Simulation summary

crystal & symmetry & system & method & remark & result \\
\hline
hexagonal lanthanum sesquioxide & - & Sn substitutional on La (Sn$_{\mathrm{La}}$), spin state with total moment 0 μB for defect charge -1 and 1 μB for defect charge -2, metastable form of the defect at charge -1 & HISS & one charge is never the lowest (negative U); one vibration describes it poorly; from an extrapolated curve; such values missed their lab check & electron–phonon coupling strength (Huang–Rhys factor) in charge state -2, from the geometry of charge state -1 92 \\
zinc blende gallium monoarsenide & F-43m & W substitutional on Ga (W$_{\mathrm{Ga}}$), N↑ − N↓ equivalent to 2 μB at q = +1 and 1 μB at q = 0 & DD-r2SCAN & the spin is unsure; such values missed their lab check & relaxation energy in charge state +1, from the equilibrium geometry of charge state 0 0.07 eV; electron–phonon coupling strength (Huang–Rhys factor) in charge state +1, from the geometry of charge state 0 3.2; effective harmonic phonon energy of the q = +1 potential energy curve in the +1/0 configuration coordinate diagram 20 meV; relaxation energy in charge state 0, from the equilibrium geometry of charge state +1 0.07 eV; electron–phonon coupling strength (Huang–Rhys factor) in charge state 0, from the geometry of charge state +1 3.2; effective harmonic phonon energy of the q = 0 potential energy curve in the +1/0 configuration coordinate diagram 20 meV \\
pre-reactive complex for the protonolysis reaction TaBr$_5$ + H$_2$O$_2$ → Ta(OOH)Br$_4$ + HBr in the gas phase & - & multiplicity: singlet & ωB97X-D3(BJ) & - & distance between the H and Br atoms that become bonded in the reaction 2.39 Å; Mayer bond order of the H–Br bond formed in the reaction 0.07 \\
Pmc21 MgZnO$_2$ doped with 1.3×10^21 cm^-3 Hf on Mg sites (6.25% substitution) & - & ordered alloy phase, periodic dopants in the neutral charge state, undoped r2SCAN lattice vectors, spin-orbit effects omitted & r²SCAN & not checked against measurements & Fermi velocity relative to that of the undoped band, corrected for supercell zone folding 0.99; Fermi-surface spectral weight of the unfolded band 91 %; Hf character of the band at the Fermi surface 2.8 %; projected weight of the undoped band on the atom to be replaced, at the Fermi surface 0.5 % \\
amorphous In-Zn mixed oxide with a molar In-to-Zn ratio of 1:2 & - & O atom (bonded to 2 In and 2 Zn at 1.98 to 2.23 Å), defect-free, melt-quenched sample 4 & r2SCAN with semicore states & such values missed their lab check; a learned potential made the glass; the sign means little, as η is near 1 & electric quadrupole coupling constant C_Q of the O-17 nucleus 2.34 MHz \\
fluorine incorporated in place of oxygen in an amorphous oxide of In, Ga and Zn in the atomic ratio 2:3:1 & - & O site with bonds of 1.91 Å to Ga, 1.95 and 1.98 Å to Zn and 2.20 Å to In before substitution & DD-PBE0 & a learned potential made the glass; not checked against measurements; one site in one model; a lower form of another sort isn't counted & ΔE for filling V_O with ½F$_2$ (q = 0 → +1, E$_F$ = E$_{CBM}$, negative if favorable) -3.56 eV; ΔE for filling V_O with ½F$_2$ (q = +2 → +1, E$_F$ = E$_{CBM}$, negative if favorable) -5.46 eV \\
zirconium(IV) silicate & I4$_1$/amd & F–vacancy complex (F$_{\mathrm{O}}$–V$_{\mathrm{Zr}}$), charge 0, spin 1/2, about C1 symmetry, nucleus: O with 1 Si at 1.63 Å and 2 Zr at 2.13 to 2.29 Å, 2.84 Å from the atom with the most spin & DD-PBE0 on HSE06 geometries & this charge is never the stable one; the sign means little, as η is near 1 & ¹⁷O NQCC 2.94 MHz \\
amorphous In-Ga oxide (In:Ga = 1:2) & - & O atom (bonded to 1 In and 2 Ga; to 2 In and 1 Ga without the defect; 3.66 Å from the defect) at an O vacancy (charge 0; the missing O was bonded to 2 In and 1 Ga; nearest metals Ga at 1.6 Å, In at 1.7 Å, In at 2.7 Å, In at 2.9 Å and Ga at 3.4 Å) & r²SCAN & not checked against measurements; a learned potential made the glass; with the core hole its sign may differ & initial-state chemical shift of the O 1s binding energy from its mean in the defect-free film 0.23 eV; initial-state O 1s core-level binding energy shift relative to the same atom in the defect-free structure 0.36 eV \\
gaseous In(SiH3)3 & - & name: tris(silyl)indium & binary-encounter-Bethe (BEB) theory on G0W0 levels//ωB97X-D3(BJ) & not checked against measurements & σ$_{ion}$ (total, electron impact, 70 eV) 19.0 Å²; σ$_{ion}$ (total, electron impact, 100 eV) 17.6 Å²; σ$_{ion}$ (total, electron impact, 200 eV) 13.2 Å²; σ$_{ion}$ (total, electron impact, 500 eV) 7.50 Å²; σ$_{ion}$ (total, electron impact, 1000 eV) 4.51 Å² \\
clean (101) face of TiO$_2$ in the anatase structure & - & O atom (bonded to H and O; donating an H bond to O) of intact adsorbed H2O2, surface concentration Γ = 0.86 nm⁻² & r2SCAN on r2SCAN+rVV10 geometries & - & Bader effective charge of oxygen in the ground state -0.58 e \\
aqueous conversion of [Co(C2H2N3)(C2H3N3)(H2O)4]⁺ (octahedral, quartet, ligand bound by 2 ring N, protonated at ring N) to [Co(C2H3N3)2(OH)(H2O)]⁺ (tetrahedral, quartet, ligand bound by 2 ring N, protonated at ring N ×2) & - & balanced by liquid water; ligand, in any protonation state: 1,2,4-triazole & ωB97M-V/SMD//B3LYP-D4 with no outer waters & not checked against measurements & Gibbs energy change under standard-state conditions at 25 °C 20.6 kJ mol⁻¹ \\
baddeleyite (zirconium(IV) oxide) & - & As substitutional on O (As$_{\mathrm{O}}$), O site with 3 Zr ligands, mean bond length 2.09 Å, net spin moment 1 μB when the charge is +6 and 0 μB when it is +5, metastable geometry at charge +6 & HISS & it has rearranged away from the named sites; one charge is never the lowest (negative U); an unsure charge correction & ΔQ in the one-dimensional configuration coordinate diagram (+6/+5) 2.46 amu^½ Å; maximum displacement of any atom between the q = +6 and q = +5 geometries 0.18 Å \\
SiH$_2$I$_2$(a) → SiH$_2$I(a) + I(a) on Si-terminated CoSi$_2$(111) predosed to a coverage of 9.0 Cl atoms/nm² & - & simulation cell of 1.12 nm² in the surface plane & harmonic transition-state theory on r2SCAN+rVV10//rev-vdW-DF2 & the same calculation in rev-vdW-DF2 missed its lab check on clean surfaces' barriers; the surface itself rearranges; the layer rearranges into a higher form than its reference, and a lower one may exist; may include a further rebuilding of the surface; only an estimate, as no saddle converged & base-10 logarithm of the per-site reverse rate constant in s⁻¹ at 300 °C and unit coverages 6.9 \\
third transition state in the aqueous cleavage of the Si-Ge bond of SiH2-Ge on an edge of a ten-atom cage cut from silicon and capped with H, as on a (100) face, with Si elsewhere (a cluster model of SiGe) by F⁻ & - & 3 further explicit waters, etchant at 1 mol/L, associative path; at this point: Si-O forms and H transfer & B3LYP-D4/C-PCM & - & Si–Ge distance to the leaving group 4.253 Å; absolute value of the imaginary frequency 1489 cm-1; bond-forming Si–O distance 1.954 Å; entering group–reaction centre–leaving group angle 42 deg \\
bare Pt(111) & - & Si atom (in H3NSi3; bonded to H and N, and to 3 Pt of the surface; one of 3 alike) of reacted trisilylamine (split into H3NSi3 (on Pt) and 6 × H (on Pt)), coverage 0.94 per nm² & r2SCAN ΔSCF on r2SCAN+rVV10 geometries & its lab check passed, but had no case like this; other products may be lower & binding energy of the Si 2p3/2 photoemission line (zero at the Fermi level, calibrated using one measured line) 100.15 eV \\
amorphous In-Ga-Zn oxide (In:Ga:Zn = 1:4:1) & - & O atom (bonded to 3 Ga at 1.83 to 2.11 Å), defect-free, quenched sample 6 & LAK on r2SCAN geometries & such values missed their lab check; a learned potential made the glass & electric quadrupole coupling constant C_Q of the O-17 nucleus 3.70 MHz \\
4H-carborundum & - & Mg–O complex (Mg$_{\mathrm{Si}}$–O$_{\mathrm{C}}$), 4H polytype, charge +1, spin 1/2, on the hexagonal site of C and the quasi-cubic site of Si, about C1 symmetry, nucleus: Si with 4 C at 1.86 to 1.90 Å, 1.86 Å from the atom with the most spin & PBEsol on HSE06 geometries & - & integrated spin magnetization in the atom's Voronoi volume 0.010 electrons \\
amorphous In-Ga-Zn oxide (In:Ga:Zn = 3:2:1) & - & Ga atom (bonded to 4 O at 1.88 to 1.90 Å), defect-free, quenched sample 5 & LAK on r2SCAN geometries & such values missed their lab check; a learned potential made the glass & NQCC C_Q for Ga-71 12.7 MHz \\
Ta(NMe2)5 adsorbed on Ge(100)-(2×1), with one OH and one H on each dimer, and every OH on the same side of the row & - & coverage 0.78 per nm², reacted: split into TaC8H25N4O (with OH from the surface, unbound) and C2H6N (on Ge), 1 Ta-N bond opened & rev-vdW-DF2//r2SCAN+rVV10 & not checked against measurements; other products may be lower & adsorption energy with surface reaction, referenced to the gas-phase molecule (exothermic negative) -1.10 eV \\
2H-aluminium nitride & - & Se substitutional on N (Se$_{\mathrm{N}}$), charge 0, spin 1/2, about Cs symmetry, nucleus: Al with 4 N at 1.86 to 1.90 Å, 4.96 Å from the atom with the most spin, mean of 2 alike & HSE06 & the isotropic part lacks core polarization & ²⁷Al principal hyperfine constant A$_{ii}$ (smallest in magnitude) 38.1 MHz; ²⁷Al principal hyperfine constant A$_{ii}$ (middle in magnitude) 38.2 MHz; ²⁷Al principal hyperfine constant A$_{ii}$ (largest in magnitude) 42.8 MHz \\
a-InGaZnO (In:Ga:Zn = 4:1:1) & - & O atom (bonded to 2 In and 1 Ga; 3.82 Å from the defect) at interstitial H (charge -1; as a hydroxyl; nearest metals Zn at 2.3 Å, In at 2.6 Å, In at 2.6 Å, Zn at 2.9 Å and In at 3.0 Å) & r²SCAN & not checked against measurements; a learned potential made the glass; it may ionize in a larger cell; metals trap two of the electrons, and in HSE06 such forms are almost never as stable as charge +1; without the cell's charged background, about 0.2 eV higher per unit of positive charge; with the core hole its sign may differ & initial-state chemical shift of the O 1s binding energy from its mean in the defect-free film -0.35 eV; initial-state O 1s core-level binding energy shift relative to the same atom in the defect-free structure -0.12 eV \\
hafnium(IV) oxide & Pca2$_1$ & La–H complex (La$_{\mathrm{Hf}}$–H$_{\mathrm{i}}$), charge -1, spin 1/2, about C1 symmetry, nucleus: La with 8 O at 2.26 to 3.02 Å and 1 H at 2.34 Å, part of the defect, 2.34 Å from the atom with the most spin & r2SCAN on HSE06 geometries & this charge is never the stable one; the electron may be partly the host's own & integrated spin magnetization in the atom's Voronoi volume 0.007 electrons \\
H$_2$O$_2$ oxidation of the Si-Si bond in SiH$_3$-SiH$_3$, a cluster model of silicon, in water & - & no additional explicit waters, 1 M etchant, concerted oxidation & ωB97M-V/SMD//B3LYP-D4 & this method missed its lab check & ΔE$_{elec}$ of the reactant complex vs. separated reactants -10.2 kJ mol⁻¹; electronic energy of the transition state relative to the separated reactants (2 Si-O bonds form, Si-Si breaks and O-O breaks) 116.3 kJ/mol; electronic energy of the product complex relative to the isolated reactants -526.5 kJ mol⁻¹ \\
SiO$_2$/Si(001) (model 2) & - & Si dangling bond (backed by three Si, a model of the Pb1 centre) near the interface, 1.1 Å into the Si from interface 2, total charge 0, reaction: Si• + HF → Si-F + H & HSE06 + transition-state theory with a kT/h prefactor & one path at one site in one model; the released atom ends up bonded, not free; an end point may not be fully relaxed; not checked against measurements & order of magnitude, log10(k/s⁻¹), of the forward rate with zero-point vibrational energy correction at 125 °C -1.4; order of magnitude, log10(k/s⁻¹), of the forward rate with zero-point vibrational energy correction at 400 °C 4.7 \\
Hf$_{0.75}$Zr$_{0.25}$O$_2$ (polar orthorhombic Pca2₁) doped with Ga on 6.25% of the cation sublattice and charge-balanced by vacancies on 1.56% of O sites & - & zero stress, single Hf$_{23}$Zr$_7$Ga$_2$O$_{63}$ SQS cell, homogeneous polarization switching with polar and spacer layers interchanged & r²SCAN & not checked against measurements & relative energy of the reversed state (initial state = 0, dopants not redistributed) 19.5 meV per formula unit; half of the polarisation reversal 2P_s along the c-axis 43.5 μC/cm² \\
the reaction AlH(iPr-amd)* → Al(iPr-amd)* + H* on Al/Cu-terminated η2-CuAl(001) (axes b < c < a) & - & iPr-amd: N,N'-diisopropylacetamidinate & RPBE//rev-vdW-DF2 & the barrier may be far too high, as the path may not begin at the reactant's lowest pose; the top lies below the separated reactants or products & reaction barrier measured from the adsorbed reactant 0.12 eV \\
hafnium zirconate & Pc & Ga–Ta complex (Ga$_{\mathrm{Hf}}$–Ta$_{\mathrm{Hf}}$), polar orthorhombic phase, Hf and Zr in alternate (001) planes, charge -1, spin 1/2, about C1 symmetry, nucleus: O with 1 Ta at 2.04 Å, 1 Zr at 2.13 Å and 1 Hf at 2.15 Å, 2.04 Å from the atom with the most spin & PBEsol on HSE06 geometries & - & ¹⁷O hyperfine coupling (A$_{xx}$ + A$_{yy}$ + A$_{zz}$)/3 4.21 MHz; ¹⁷O dipolar hyperfine coupling T (A∥ = a$_{iso}$ + 2T) -2.78 MHz; ¹⁷O NQCC 2.17 MHz; integrated spin magnetization in the atom's Voronoi volume 0.039 electrons \\
P21/c Hf$_{0.5}$Zr$_{0.5}$O$_2$ with 6.25% of the cations replaced by Ba, charge-balanced by O vacancies at 3.12% site concentration & - & in-plane cell vectors of the polar phase's (111) plane scaled by +2% biaxial strain, own orientation of lowest energy, one special quasi-random Hf$_{15}$Zr$_{15}$Ba$_2$O$_{62}$ cell & LDA & not checked against measurements; the polar phase is strongly distorted & ΔE relative to the polar Pca2_1 film -0.9 meV per formula unit \\
HfS$_2$ (P-3m1) with 2.08% of the S sites occupied by As (6.2×10²⁰ cm⁻³) & - & layered bulk, periodic dopants (q = 0), undoped r2SCAN+rVV10 cell, w/o SOC & r2SCAN on r2SCAN+rVV10 geometries & not checked against measurements & doping-induced energy shift of the lowest sublevel of the split minority-spin conduction band minimum -0.005 eV; spectral weight, lowest split CBM level (minority spin) 86 %; dopant-induced shift ΔE of the second-lowest sublevel of the minority-spin conduction-band edge 0.192 eV; spectral weight of the second-lowest CBM-derived level (minority spin) 9 % \\
H$_2$* → 2 H* on Al-terminated Al$_3$Ta(110) at 17.2 Al nm⁻² precoverage & - & simulation cell of 1.4 nm² in the surface plane & harmonic transition-state theory on optB88-vdW//rev-vdW-DF2 & the same calculation in rev-vdW-DF2 missed its lab check on clean surfaces' barriers; a stray imaginary mode, so a lower structure may lie near & log10 k$_f$(200 °C) in s⁻¹ -1.5; log10 k$_f$(300 °C) in s⁻¹ 0.4; log10 k$_f$(400 °C) in s⁻¹ 1.8 \\
beta-gallium sesquioxide & C2/m & Li substitutional on Ga (Li$_{\mathrm{Ga}}$), charge 0, spin 1, on the Ga site with 4 O at a mean 1.84 Å, about C1 symmetry, nucleus: Ga with 6 O at 1.92 to 2.08 Å, 4.41 Å from the atom with the most spin & r2SCAN on HSE06 geometries & - & e²qQ/h for ⁶⁹Ga -8.41 MHz; integrated spin magnetization in the atom's Voronoi volume -0.007 electrons \\
the reaction TaCp(CO)2* → TaCp(CO)* + CO* on N-terminated ε-TaN(10-11) & - & - & harmonic transition-state theory on rev-vdW-DF2 & this method missed its lab check on barriers & base-10 logarithm of the per-site reverse rate constant in s⁻¹ at 300 °C and unit coverages 8.3 \\